First-principles data

formula & symmetry & theory & density [g cm⁻³] & decomposition energy (negative if stable) [meV per atom] & E$_{coh}$ per atom [eV/atom] & electronic DOS g(E$_{F}$) [per eV per atom] \\
\hline
Ca$_{5}$Ir$_{2}$Ge & I4/mcm & DFT (r2SCAN) & 5.30 & 31 & 4.05 & 0.30 \\